When MnO3Tc (space group R3c) (double counting: following, kelvin: 600) is calculated with PBEsol+DMFT at 600 K, the magnetic-ion share of the DMFT DOS at the gap edge where that share is smaller (0 if gapless or if a wide band sets the gap) is 70 %.

When Ca2CrSbO6 (space group P21/c) is calculated with PBEsol+DMFT at 600 K, the magnetic-ion share of the DMFT DOS at the gap edge where that share is smaller (0 if gapless or if a wide band sets the gap) is 61 % and the site-averaged persistent magnetic moment μ_Cr in DMFT is 2.9 Bohr magnetons.

When CoGaPt2 (space group I4/mmm) (double counting: fixed, kelvin: 600) is calculated with PBEsol+DMFT at 600 K with a fixed double counting, the magnetic-ion share of the DMFT DOS at the gap edge where that share is smaller (0 if gapless or if a wide band sets the gap) is 0.0 % and the site-averaged persistent magnetic moment μ_Co in DMFT is 1.7 Bohr magnetons.

When Fe4Si2Y (space group Pnnm) is calculated with PBEsol+DMFT at 600 K with a fixed double counting, the magnetic-ion share of the DMFT DOS at the gap edge where that share is smaller (0 if gapless or if a wide band sets the gap) is 0.0 % and the site-averaged persistent magnetic moment μ_Fe in DMFT is 1.2 Bohr magnetons.

When La326 (space group I4/mmm) (double counting: following, kelvin: 600) is calculated with PBEsol+DMFT at 600 K, the magnetic-ion share of the DMFT DOS at the gap edge where that share is smaller (0 if gapless or if a wide band sets the gap) is 0.0 %.

We ran PBEsol+DMFT at 600 K with no U on the anions on Cu2O4Zn (space group Fd-3m) (double counting: following, kelvin: 600) and found that its magnetic-ion share of the DMFT DOS at the gap edge where that share is smaller (0 if gapless or if a wide band sets the gap) is 0.0 %.

When RbCo4O8 (space group I4/m) (u: 8.2, double counting: following, kelvin: 600) is calculated with PBEsol+DMFT at 600 K with U = 8.2 eV, the magnetic-ion share of the DMFT DOS at the gap edge where that share is smaller (0 if gapless or if a wide band sets the gap) is 0.0 %.

We ran PBEsol+DMFT at 600 K with a fixed double counting on C2Co16Ga3Ge4Ti8 (space group I4/mmm) (double counting: fixed, kelvin: 600) and found that its magnetic-ion share of the DMFT DOS at the gap edge where that share is smaller (0 if gapless or if a wide band sets the gap) is 0.0 %.